- 2H-AlN, V_Al-Ge_Al associate, charge -1, spin 1/2, about Cs symmetry, nucleus: N with 4 Al at 1.89 to 1.91 Å, 2.87 Å from the atom with the most spin: HSE06 ¹⁴N HFC principal value Aii (lowest in magnitude) 2.03 MHz, intermediate-magnitude principal value of the ¹⁴N hyperfine tensor 2.07 MHz, ¹⁴N hyperfine A-tensor eigenvalue with the largest absolute value 8.40 MHz, part of the ¹⁴N hyperfine constant a_iso due to core-electron spin polarization -1.92 MHz